{"compound": "trigonal B2Al4AsPSb4", "space_group": "P3m1", "method": "PBE", "mean atomic volume [Å3/atom]": 24}